formula & symmetry & system & method & remark & result \\
\hline
Na2CuAsSe4 & I-42m & - & DFT (PBEsol) & doubtful: the cell is unstable against strain in DFT & elastic constant C11 42.53 GPa; elastic constant C12 35.94 GPa; elastic constant C13 25.43 GPa; elastic constant C33 59.98 GPa; elastic constant C44 -7.10 GPa \\
Zr2VCr & R-3m & on the lattice of Zr2VMo & DFT (LDA) & - & magnetic moment 0.39 μB/atom \\
ordered Ta0.5Nb0.5Al2 & #216 & - & WC & - & N(E) within ~0.2 eV of E_F 0.659 states/eV per atom \\
InAlPAs & #156 & at 3 GPa & DFT (r2SCAN) & - & unit-cell edge length a 4.031 Å; c lattice constant 6.634 Å; mass density 4.405 g/cm³; mean NN distance 2.408 Å; minimum first-shell distance around Al 2.340 Å; longest Al–neighbour distance in the first coordination sphere 2.453 Å \\